DFT results

Calculations on Hf3NiSi4 (space group Pm) with DFT (LDA) yield an electronic density of states near the Fermi level (within about 0.4 eV) of 0.487 states/eV per atom.
With GFN1-xTB (tight binding), we obtain for a neutral Si-on-Ge antisite defect (SiGe) (3-fold site) in C2Ge2Si3Sn (space group P3m1, trigonal) (supercell of 32 atoms) an electronic density of states near the Fermi level (within about 0.4 eV) of 0.106 states/eV per atom.
With DFT (LDA), we obtain for CuSbSr (space group P6_3/mmc, hexagonal) (remark: doubtful: the average over energy may be far from the value at the Fermi level itself, and can even change the other way) an electronic density of states near the Fermi level (within about 0.4 eV) of 0.206 states/eV per atom.
With r²SCAN+rVV10, we obtain for HfMn2Nb4P4Ti (space group Pm, monoclinic) an electronic density of states near the Fermi level (within about 0.4 eV) of 0.443 states/eV per atom, a spin polarisation near the Fermi level of 4.08 % and a highest spin magnetic moment among all atomic sites of 2.677 Bohr magnetons.
Calculations on a neutral missing Ba atom (VBa) in BaSi4Sr (space group P2/m, monoclinic) (supercell of 24 atoms) with DFT-PBE yield an electronic density of states near the Fermi level (within about 0.4 eV) of 0.351 states/eV per atom.
With revPBE, we obtain for a P atom occupying a Si lattice site (PSi) (next to 3 C) in CSi3 (space group R3m, rhombohedral) (sublattice concentration 1/21) (remark: doubtful) an electronic density of states near the Fermi level (within about 0.4 eV) of 0.150 states/eV per atom.
With DFT-PBEsol, we obtain for AgAu2Mg3Y3 (space group Amm2, orthorhombic) an electronic density of states near the Fermi level (within about 0.4 eV) of 0.820 states/eV per atom.
With AM05, we obtain for CsCl-type AgLi (space group Pm-3m) an electronic density of states near the Fermi level (within about 0.4 eV) of 0.266 states/eV per atom.
Calculations on a La atom occupying a Sr lattice site (LaSr) in beta-strontium disilicide (sublattice concentration 1/10) with DFT-r2SCAN yield an electronic density of states near the Fermi level (within about 0.4 eV) of 0.266 states/eV per atom.
Calculations on AlSi2 (space group R-3m, rhombohedral) with DFT-r2SCAN (remark: doubtful) yield an electronic density of states near the Fermi level (within about 0.4 eV) of 0.303 states/eV per atom.
Calculations on trichromium silicide (space group Pm-3n, cubic) with optB86b-vdW yield an electronic density of states near the Fermi level (within about 0.4 eV) of 0.685 states/eV per atom.
With DFT-PBEsol, we obtain for BaNb6O12Sr (space group R3m, rhombohedral) an electronic density of states near the Fermi level (within about 0.4 eV) of 0.401 states/eV per atom and an energy of mixing ΔE_mix (reference states: SrNb3O6 and BaNb3O6, both in space group R3m) of -4.845 meV per atom.